LiC6 (space group P6/mmm, hexagonal), orientation-averaged, single crystal, diffuse surface scattering (p = 0) by PBEsol + a Boltzmann size-effect model (remark: not checked against measurements; its bulk resistivity comes from a calculation that missed its lab check) -> resistivity of a 5 nm wide square wire at 295 K 51.5 μΩ·cm, resistivity of a 10 nm wide square wire at 295 K 29.7 μΩ·cm, resistivity of a 20 nm wide square wire at 295 K 18.4 μΩ·cm, resistivity of a 50 nm wide square wire at 295 K 11.3 μΩ·cm
W at the Σ11 (113)[1-10] STGB of Rh (fcc), solute concentration per unit boundary area: 1.19 nm⁻² by RPBE (remark: the same calculation in r2SCAN missed its lab check; the solute's site lies off the boundary plane) -> energy change on moving the solute from its most stable bulk Rh site to the most stable segregation site (negative if bound) -0.01 eV